First-principles data

- Cu2AlGaO4 [P312]: PBE+D4 (remark: doubtful: it includes the strain energy of another functional's geometry) formation energy -1.72 eV/atom
- SbB5N6 [P3m1]: r2SCAN+D3(BJ) formation energy -0.59 eV/atom
- Zr6TiTe2 [P-62m]: RPBE formation energy -0.39 eV/atom
- Y3Si2Cl [P-3m1]: DFT (LDA) (remark: doubtful: it includes the strain energy of another functional's geometry) formation energy -1.08 eV/atom